DFT results

Within HSE06+D4, the (11-20) facet of ordered Hg0.8Zn0.2S (#160) (6.2 Å slab) is found to have a valence band maximum below the vacuum level of 6.28 eV.

ordered In0.25Al0.75N (#6) was studied in DFT (PBE), where its cell parameter a equals 5.233 Å, its lattice parameter b equals 3.221 Å and its c-axis length equals 5.631 Å.

Within DFT (PBE), cadmium substituting for aluminum (site 5 of 6) in Al6P2AsSb3 (#25) (1/24 substitution) (remark: doubtful: it includes the strain energy of another functional's geometry) is found to have a substitution energy of 0.84 eV.

The (010) facet of ordered WGe0.5Si1.5 (#38) (9.1 Å slab) was studied in DFT (PBEsol), where its work function φ equals 4.44 eV.

A 2D sheet of CaBiS2F was studied in HSE06@PBE, where its valence band maximum below the vacuum level equals 5.40 eV.

cadmium tin antimonide (Cd6SnSb) (#123) was studied in DFT (PBEsol), where its cell parameter a equals 5.654 Å and its c-axis length equals 5.887 Å.

Within PBE+D3(BJ), the (100) facet of CsNa2BO3 (#59) (8.8 Å slab) is found to have an electron affinity (EA) of 2.32 eV.

SrPbZrTiO6 (Pmm2) was studied in r2SCAN meta-GGA, where its crystallographic density Dx equals 6.516 g cm⁻³, its average nearest-neighbor distance ⟨dNN⟩ equals 2.065 Å, its cell parameter a equals 5.658 Å, its lattice parameter b equals 5.679 Å, its c-axis length equals 4.203 Å and its mean Pb–neighbor distance (4 nearest neighbors) equals 2.554 Å.

The (111) facet of silicon (12.5 Å thick hydrogen-passivated film) was studied in DFT (PBEsol), where its surface formation energy with respect to the bulk and H2 molecules equals 0.152 J m-2.

A neutral Ag vacancy in AgInSe2 (P4/nmm) (32-atom cell) was studied in r2SCAN meta-GGA, where its near-Fermi-level density of states (DOS, window half-width ≈ 0.4 eV) equals 0.302 states/eV per atom.

The (11-20) facet of ordered AlP0.5As0.5 (#160) (11.9 Å slab) was studied in PBE+D3(BJ) (remark: doubtful: it includes the strain energy of another functional's geometry), where its E_surf equals 1.04 J m-2.

Within DFT (PBEsol), lanthanum substituting for strontium in cotunnite-type strontium hydride (1/8 substitution) is found to have a cell parameter a of 6.187 Å, a lattice parameter b of 3.830 Å, a c-axis length of 7.185 Å, a mean distance between the dopant and its 9 nearest neighbours of 2.461 Å and a relative variation of the volume per atom of -0.717 %.